First-principles data

C interstitial near the nitrided SiO2/4H-SiC interface on the polar faces, 1.2 Å into the amorphous SiO2 from interface 1, the Si face, (0001), of 4H-SiC against nitrided SiO2, bonded to 1 C + 1 H at charge +2, bonded to 1 C + 1 H + 2 Si at charge -2
functional: r2SCAN
remark: one site in one model; the defect moves or rebonds away from this site; not converged with the cell's size; the same calculation in HSE06 missed its lab check
effective correlation energy U (charge +1): 0.31 eV